When SrLi2Se2 in I41/amd is calculated with HSE06, the calculated band gap is 3.34 eV.

We ran r2SCAN on InGa2Sc3N6 in Amm2 and found that its calculated band gap is 0.72 eV.

We ran TASK on A15 V3Ir in Pm-3n (ε_biax = +2.4% in the (110) plane) and found that its calculated band gap is 0.00 eV. In experiments on unstrained V3Ir (A15, Pm-3n), the band gap is 0 eV (a metal, no gap).

We ran vdW-DF2 on YSc4Ir5 in P4/mmm and found that its calculated band gap is 0.00 eV.

When TiNb2Ru4Al in R-3m (-1% biaxial strain in the (0001) plane) is calculated with HSE06, the calculated band gap is 0.00 eV.

When InGa3BBi5 in R3m is calculated with PBEsol, the calculated band gap is 0.00 eV.

We ran HSE06 on Fe6CN2 in P-31m (at p = 5 GPa) and found that its calculated band gap is 0.00 eV.

When beta-tungsten oxide (W10O29) is calculated with r2SCAN, the calculated band gap is 0.00 eV.